DFT results

1. Au4 Ga2 In1, (10-11) film, about 11 Å thick (on the ordered crystal's own axes), with Al for the outermost Ga: DFT-HSE06 average DOS within approximately ±0.2 eV of the Fermi level 0.253 states/eV per atom
2. Al3 Au1 Pt2 Zr3(10-10) surface (space group P-62m), 5.9 Å film: SOGGA average DOS within approximately ±0.2 eV of the Fermi level 0.704 states/eV per atom
3. PdCu2 (space group I4/mmm), (001) surface, 4.5 Å film: DFT (LDA) average DOS within approximately ±0.2 eV of the Fermi level 0.448 states/eV per atom
4. Pd2 Sn1 (space group P-62m): DFT-HSE06 (remark: doubtful) average DOS within approximately ±0.2 eV of the Fermi level 0.230 states/eV per atom
5. Ca4 Mg1(100) surface (space group I4/m), 9.6 Å film: DFT (LDA) average DOS within approximately ±0.2 eV of the Fermi level 1.220 states/eV per atom
6. Hf1 N1 Zr2(11-20) surface (space group R-3m), 9.6 Å film: DFT-HSE06 average DOS within approximately ±0.2 eV of the Fermi level 0.697 states/eV per atom
7. Hf2ZnSi (space group P21/m), (010) surface, 9.2 Å film: DFT-r2SCAN average DOS within approximately ±0.2 eV of the Fermi level 0.779 states/eV per atom
8. Ga5 Pt1 Rh4(110) surface (space group P4/mmm), 6.2 Å film: DFT-PBEsol average DOS within approximately ±0.2 eV of the Fermi level 0.522 states/eV per atom
9. TlSe-type InGaSe2 (space group I4/mcm): r2SCAN+D3(BJ)-ATM average DOS within approximately ±0.2 eV of the Fermi level 0.079 states/eV per atom
10. Au5CuSn6 (space group P-31m), (11-20) surface, 11.2 Å film: DFT-HSE06 average DOS within approximately ±0.2 eV of the Fermi level 0.334 states/eV per atom
11. NpTe (space group Fm-3m), (110) surface, 8.6 Å film: DFT-HSE06 average DOS within approximately ±0.2 eV of the Fermi level 0.451 states/eV per atom, spin polarization P close to the Fermi level 33.99 %, maximum site-projected spin moment 3.983 μ_B
12. Ge1 Nb1 Sc1, (001) film, about 7 Å thick (on the ordered crystal's own axes), with La for the outermost Sc: HISS+SOC average DOS within approximately ±0.2 eV of the Fermi level 0.790 states/eV per atom